Calculated properties

Q: What does r²SCAN give for Pd3Bi4 [C2/m]?
A: The mean atoms-in-molecules (AIM) charge on Pd is -0.43 e and the mean atoms-in-molecules (AIM) charge on Bi is 0.33 e.